Calculated properties

Formula & Space group & Functional & ΔE$_f$ [eV per atom] \\
\hline
Sm$_2$O$_2$(SO$_4$) & C2/c & DFT (r2SCAN) & -2.94 \\